Q: What does HSE06 give for RbScO2 in R-3m?
A: The theoretical band gap is 4.92 eV.

Q: What does rev-vdW-DF2 give for PtI2Br2 in No. 65?
A: The formation energy is -0.20 eV/atom.

Task: estimate the HSE06 result for LaTaON2 in No. 74.
Answer: formation energy -2.04 eV/atom

Q: What does GGA-PBEsol give for ZnAl in P-6m2?
A: The volume is 15.4 Å³/atom.